Computed values

When monoclinic CaNi₃P₂ (space group C2/m) is calculated with r2SCAN, the magnetization M is 0.00 μB per atom. We ran r2SCAN+rVV10 on ScTe4 (space group P4/mcc) and found that its magnetization M is 0.00 μB per atom. When gamma2-Mn5Al8 (space group R3m) is calculated with r2SCAN, the magnetization M is 0.28 μB per atom. We ran HSE06 on trigonal Ca₆HI₂N₃ (space group P3̄m1) and found that its magnetization M is 0.00 μB per atom. We ran r2SCAN+U on orthorhombic BaGd₂NiO₅ (space group Immm) and found that its magnetization M is 0.00 μB per atom. We ran r2SCAN+rVV10 on orthorhombic In₄La₃Mg₇ (space group Immm) and found that its magnetization M is 0.00 μB per atom. We ran r2SCAN on Ta2NbOs (space group Fm-3m) and found that its magnetization M is 0.00 μB per atom. When cubic Lu₂O₇Sn₂ (space group Fd3̄m) is calculated with r2SCAN, the magnetization M is 0.00 μB per atom. We ran r2SCAN0 on tetragonal AgF₄₈Sn₈Sr₇ (space group I4/mmm) (remark: the magnetic order is undecided) and found that its magnetization M is 0.02 μB per atom. We ran r2SCAN on monoclinic AgO and found that its magnetization M is 0.00 μB per atom. We ran r2SCAN+rVV10 on Y2BC2 (space group I4/mmm) and found that its magnetization M is 0.00 μB per atom. When orthorhombic CaCdP₂Sr (space group Cmc2₁) is calculated with r2SCAN, the magnetization M is 0.00 μB per atom. We ran r2SCAN on tetragonal P₂Ru₂Y (space group I4/mmm) and found that its magnetization M is 0.00 μB per atom. When triclinic Bi₁₆O₄₀PbS₇ (space group P1) is calculated with HSE06, the magnetization M is 0.00 μB per atom. When Ba2Mg3F10 (space group C2/m) is calculated with r2SCAN+rVV10, the magnetization M is 0.00 μB per atom. When monoclinic Ba₂SiTe₄ (space group P2₁/m) is calculated with r2SCAN, the magnetization M is 0.00 μB per atom. When monoclinic Cu₆GaZn₃ (space group P2₁/m) is calculated with r2SCAN, the magnetization M is 0.00 μB per atom. We ran PBEsol on Ga2Hf5N3 (space group R-3m) and found that its magnetization M is 0.00 μB per atom. We ran r2SCAN on Sr7Pa4ZrF44 (space group P1) (remark: the magnetic order is undecided) and found that its magnetization M is 0.04 μB per atom. When hexagonal GeMo₃₁S₆₄ (space group P6̄m2) is calculated with r2SCAN+rVV10, the magnetization M is 0.00 μB per atom. We ran HSE06+D3 on tetragonal CdRb₂SnTe₄ (space group I4̄2m) and found that its magnetization M is 0.00 μB per atom. When V2CN (space group R-3m) is calculated with r2SCAN, the magnetization M is 0.00 μB per atom. We ran r2SCAN on monoclinic CdS₃Zn₂ (space group Cc) and found that its magnetization M is 0.00 μB per atom. We ran r2SCAN on triclinic BaBiCaO₆Pr (space group P1̄) (remark: 4f moments left out) and found that its magnetization M is 0.00 μB per atom.